DFT results

With HSE06, we obtain for VPd2Al intermetallic [Fm-3m, No. 225] (on the lattice of VNi2Al) (remark: without LO-TO splitting) a maximum zone-center phonon frequency (no LO-TO splitting) of 380 cm⁻¹.